{"formula": "a 5-atom Mo cluster on α-cristobalite SiO2(101) with 4.9 NH2 per nm²", "case": "lowest heaped or upright form", "xc": "r2SCAN+rVV10", "remark": "may include a change of the surface itself; the surface is metastable, as it has a lower form", "shortest Mo-Mo distance within the cluster [Å]": 2.22, "shortest distance to a surface N atom [Å]": 2.25, "net Bader charge on the cluster [e]": 0.08, "net Hirshfeld spin moment on the cluster [μB]": 0.0, "adhesion energy against the free cluster frozen in this shape (positive if bound) [eV]": 3.26}